{"compound": "4H-SiC", "system": "Mn-for-Si substitution, 4H polytype, charge +1, spin 1, on the hexagonal site of Si, about C3v symmetry, nucleus: C with 3 Si at 1.90 Å and 1 Mn at 1.92 Å, 1.92 Å from the atom with the most spin, mean of 4 alike", "method": "r2SCAN on HSE06 geometries", "remark": "may be spin-contaminated; in a test radical the isotropic part was over 25% off the all-electron value", "¹³C isotropic hyperfine parameter a_iso [MHz]": -19.8, "dipolar ¹³C hyperfine coupling constant T (A∥ = a_iso + 2T) [MHz]": -3.14}